Simulation summary

BiCrO<sub>3</sub> (space group R32) by AM05+U → net magnetic moment 0.60 μB/atom; vs experiment: BiCrO3 (C2/c): saturation moment per atom 0.01 μB (in a saturating field, approximate weak net moment of antiferromagnet, below 120 K)
HfO<sub>4</sub>V (space group P2<sub>1</sub>), (001)-oriented surface, 9.9 Å slab by vdW-DF-cx → net magnetic moment 0.17 μB/atom
bcc Fe (space group Im-3m), (001) surface, 18.4 Å film by GGA-PBE → net magnetic moment 2.36 μB/atom
Si<sub>2</sub>V, (0001) slab, around 8 Å in thickness by revPBE → net magnetic moment 0.23 μB/atom
Fe<sub>2</sub>NiRu (space group P4/mmm) by GGA-PBE → net magnetic moment 1.41 μB/atom
NiPt, (110) slab, approx. thickness: 8 Å, orientation: {100} (parent cubic basis), substitution: Cu for outermost Pt by GGA-PBEsol → net magnetic moment 0.41 μB/atom
L12 Ni3Fe (space group Pm-3m), (111) surface, 8.1 Å film by r²SCAN → net magnetic moment 1.28 μB/atom
CoFePt (space group P3m1), (11-20)-oriented surface, 6.6 Å slab by GGA-PBEsol → net magnetic moment 1.67 μB/atom
Co<sub>2</sub>LaNi<sub>2</sub>Zn (space group Ama2) by GGA-PBEsol → net magnetic moment 0.42 μB/atom
CaCr<sub>2</sub>S<sub>4</sub> (space group Fd-3m) by GGA-PBE → net magnetic moment 0.86 μB/atom
BiFeGaMn (space group Pmn2<sub>1</sub>) by GGA-PBE → net magnetic moment 1.19 μB/atom
CoFe<sub>2</sub>MnNi<sub>2</sub>Pt<sub>2</sub> (space group C2/m) by GGA-PBE (remark: doubtful) → net magnetic moment 1.58 μB/atom
CrMnP2S6 (space group C2), sheet, 2 layers by rev-vdW-DF2 → net magnetic moment 0.70 μB/atom
Fe3Co2, (0001) film, about 8 Å thick ({111} on the underlying cubic axes), with Pd for the outermost Co by r²SCAN → net magnetic moment 2.19 μB/atom
AsCr (space group Pnma), (010)-oriented surface, 7.2 Å slab by r²SCAN → net magnetic moment 1.50 μB/atom
NiAs-type CrTe, (10-10)-oriented surface, 14.3 Å slab by GGA-PBE → net magnetic moment 1.98 μB/atom
CoFePt<sub>2</sub> (space group Pmmm) by GGA-PBE (remark: doubtful: the run may have ended in a false, metastable or unconverged electronic or spin state) → net magnetic moment 0.54 μB/atom
CoF2 (space group P42/mnm) by GGA-PBEsol → net magnetic moment 1.00 μB/atom
CoCu (space group P4/mmm) by AM05 → net magnetic moment 0.86 μB/atom
CoNi<sub>3</sub>Pt<sub>2</sub>, (100) slab, thickness ≈ 13 Å, indices referred to the ordered cell, Ru substituted for the outermost Pt by PBE+rVV10L → net magnetic moment 0.84 μB/atom
FeMnTe<sub>2</sub> (space group P-3m1), (10-10)-oriented surface, 7.2 Å slab by GGA-PBE → net magnetic moment 1.26 μB/atom
Mn2PAsS6 (space group Cm) by r²SCAN → net magnetic moment 0.80 μB/atom
FeMnP<sub>2</sub>S<sub>6</sub> (space group C2), atomically thin sheet, 1 ML by r2SCAN+rVV10 → net magnetic moment 0.90 μB/atom
CrS<sub>2</sub>SiTe, atomically thin sheet by WC (remark: not the ground state) → net magnetic moment 0.60 μB/atom